Calculated properties

monoclinic CaSeO3 (space group P2_1/m) by r²SCAN → a-axis hole mass mh,a 0.66 m_0, hole effective mass along b 6.9 m_0
hexagonal ZnRbP (space group P-6m2) by r2SCAN+rVV10 → hole effective mass in the ab plane 0.31 m_0, mh* along c 12 m_0
trigonal ScMgCsI6 (space group P312) by r2SCAN+rVV10 → hole effective mass in the ab plane 1.3 m_0
monoclinic Sr6AsP2Cl3 (space group C2/m) by r2SCAN+rVV10 → a-axis hole mass mh,a 2.9 m_0, hole effective mass along b 2.9 m_0, out-of-plane hole effective mass (⊥ ab) 4.9 m_0